DFT results

NiPtO4 (Cmmm), temperature: 600 K
functional: r2SCAN+U
median phonon group velocity (heat-carrying modes, minimum-κ direction): 1.9 km s⁻¹
median lifetime of heat-carrying phonons along the direction of lowest thermal conductivity: 12 ps

Ca2PdO4 (Pbam), at 300 K
functional: r²SCAN
median phonon group velocity (heat-carrying modes, minimum-κ direction): 2.3 km s⁻¹
median lifetime of heat-carrying phonons along the direction of lowest thermal conductivity: 7.5 ps

MgCrF4 (C2/c), at 300 K
functional: r2SCAN+U
median phonon group velocity (heat-carrying modes, minimum-κ direction): 1.6 km s⁻¹
median lifetime of heat-carrying phonons along the direction of lowest thermal conductivity: 4.6 ps

ordered Sc2Te2.5S0.5 (C2/m), temperature: 300 K
functional: r2SCAN+rVV10
median phonon group velocity (heat-carrying modes, minimum-κ direction): 1.4 km s⁻¹
median lifetime of heat-carrying phonons along the direction of lowest thermal conductivity: 24 ps

Sr6Fe(CN2)2N3 (P2_12_12), temperature: 300 K
functional: r²SCAN
median phonon group velocity (heat-carrying modes, minimum-κ direction): 1.7 km s⁻¹
median lifetime of heat-carrying phonons along the direction of lowest thermal conductivity: 7.2 ps

YAcO2Se (P4mm), temperature: 300 K
functional: r²SCAN
v_median of heat carriers along the axis of largest κ: 2.1 km s⁻¹
median lifetime of the phonons responsible for heat conduction along the easiest heat-flow direction: 32 ps

Sn2TeSe3 (Pm), at 300 K
functional: r2SCAN+rVV10
v_median of heat carriers along the axis of largest κ: 1.9 km s⁻¹
median lifetime of the phonons responsible for heat conduction along the easiest heat-flow direction: 11 ps

h-GaTe, temperature: 600 K
functional: r2SCAN+rVV10
median phonon group velocity (heat-carrying modes, minimum-κ direction): 0.80 km s⁻¹
median lifetime of heat-carrying phonons along the direction of lowest thermal conductivity: 45 ps

CrOCl (Pmmn), temperature: 600 K
functional: r2SCAN+U+rVV10
median phonon group velocity (heat-carrying modes, minimum-κ direction): 1.8 km s⁻¹
median lifetime of heat-carrying phonons along the direction of lowest thermal conductivity: 34 ps

La3WO6Cl3 (P63/m), at 300 K
functional: r²SCAN
median phonon group velocity (heat-carrying modes, minimum-κ direction): 1.9 km s⁻¹
median lifetime of heat-carrying phonons along the direction of lowest thermal conductivity: 12 ps

CuAsS2 (Pnma), temperature: 300 K
functional: r2SCAN+rVV10
v_median of heat carriers along the axis of largest κ: 1.7 km s⁻¹
median lifetime of the phonons responsible for heat conduction along the easiest heat-flow direction: 12 ps

K2Ni3S4 (Fddd), temperature: 300 K
functional: r²SCAN
median phonon group velocity (heat-carrying modes, minimum-κ direction): 1.4 km s⁻¹
median lifetime of heat-carrying phonons along the direction of lowest thermal conductivity: 11 ps

SrSi(BO3)2 (R-3), at 600 K
functional: r²SCAN
median phonon group velocity (heat-carrying modes, minimum-κ direction): 3.1 km s⁻¹
median lifetime of heat-carrying phonons along the direction of lowest thermal conductivity: 7.6 ps

FeV(PO4)2F2 (P-1), at 300 K
functional: r2SCAN+U
v_median of heat carriers along the axis of largest κ: 2.9 km s⁻¹
median lifetime of the phonons responsible for heat conduction along the easiest heat-flow direction: 7.1 ps

LiBeBO3 (P-1), temperature: 600 K
functional: r²SCAN
median phonon group velocity (heat-carrying modes, minimum-κ direction): 2.6 km s⁻¹
median lifetime of heat-carrying phonons along the direction of lowest thermal conductivity: 4.7 ps

AlGeS (R-3m), temperature: 300 K
functional: r2SCAN+rVV10
v_median of heat carriers along the axis of largest κ: 2.5 km s⁻¹
median lifetime of the phonons responsible for heat conduction along the easiest heat-flow direction: 25 ps

BaAl2S4 (P4/nbm), temperature: 300 K
functional: r2SCAN+rVV10
v_median of heat carriers along the axis of largest κ: 3.2 km s⁻¹
median lifetime of the phonons responsible for heat conduction along the easiest heat-flow direction: 4.6 ps

ZrCuSiAs-type LaZnAsO, temperature: 600 K
functional: r²SCAN
v_median of heat carriers along the axis of largest κ: 1.9 km s⁻¹
median lifetime of the phonons responsible for heat conduction along the easiest heat-flow direction: 3.8 ps

BiInS (C2/m), temperature: 300 K
functional: r2SCAN+rVV10
median phonon group velocity (heat-carrying modes, minimum-κ direction): 0.84 km s⁻¹
median lifetime of heat-carrying phonons along the direction of lowest thermal conductivity: 43 ps

Na2Pd3O4 (Immm), temperature: 300 K
functional: r²SCAN
median phonon group velocity (heat-carrying modes, minimum-κ direction): 1.8 km s⁻¹
median lifetime of heat-carrying phonons along the direction of lowest thermal conductivity: 17 ps

ordered PtSe1.5S0.5 (P-3m1), temperature: 300 K
functional: r2SCAN+rVV10
v_median of heat carriers along the axis of largest κ: 2.1 km s⁻¹
median lifetime of the phonons responsible for heat conduction along the easiest heat-flow direction: 40 ps

LiCo2O4 (P2/m), temperature: 300 K
functional: r2SCAN+U
v_median of heat carriers along the axis of largest κ: 4.2 km s⁻¹
median lifetime of the phonons responsible for heat conduction along the easiest heat-flow direction: 3.7 ps

BaGe(BO3)2 (R-3), at 300 K
functional: r²SCAN
median phonon group velocity (heat-carrying modes, minimum-κ direction): 2.0 km s⁻¹
median lifetime of heat-carrying phonons along the direction of lowest thermal conductivity: 18 ps

1T-HfTe2, temperature: 300 K
functional: r2SCAN+rVV10
v_median of heat carriers along the axis of largest κ: 1.4 km s⁻¹
median lifetime of the phonons responsible for heat conduction along the easiest heat-flow direction: 23 ps

Bi2TeSe2 (R3m), temperature: 300 K
functional: r2SCAN+rVV10
median phonon group velocity (heat-carrying modes, minimum-κ direction): 0.92 km s⁻¹
median lifetime of heat-carrying phonons along the direction of lowest thermal conductivity: 89 ps

KMnP (P4/nmm), temperature: 300 K
functional: r²SCAN
v_median of heat carriers along the axis of largest κ: 2.4 km s⁻¹
median lifetime of the phonons responsible for heat conduction along the easiest heat-flow direction: 16 ps

HfS2 (R-3m), at 600 K
functional: r2SCAN+rVV10
v_median of heat carriers along the axis of largest κ: 2.6 km s⁻¹
median lifetime of the phonons responsible for heat conduction along the easiest heat-flow direction: 9.3 ps

MgGa4O7 (C2/c), temperature: 300 K
functional: r²SCAN
median phonon group velocity (heat-carrying modes, minimum-κ direction): 1.9 km s⁻¹
median lifetime of heat-carrying phonons along the direction of lowest thermal conductivity: 14 ps

P2S3 (Pmn2_1), temperature: 300 K
functional: r2SCAN+rVV10
median phonon group velocity (heat-carrying modes, minimum-κ direction): 1.7 km s⁻¹
median lifetime of heat-carrying phonons along the direction of lowest thermal conductivity: 11 ps

CuAs2O6 (C2/m), temperature: 300 K
functional: r²SCAN
v_median of heat carriers along the axis of largest κ: 3.2 km s⁻¹
median lifetime of the phonons responsible for heat conduction along the easiest heat-flow direction: 10 ps

PrBi2O4I (P4/mmm), at 300 K
functional: r²SCAN
v_median of heat carriers along the axis of largest κ: 1.6 km s⁻¹
median lifetime of the phonons responsible for heat conduction along the easiest heat-flow direction: 10 ps

Tl2SnO3 (Pnma), temperature: 300 K
functional: r²SCAN
median phonon group velocity (heat-carrying modes, minimum-κ direction): 0.99 km s⁻¹
median lifetime of heat-carrying phonons along the direction of lowest thermal conductivity: 7.6 ps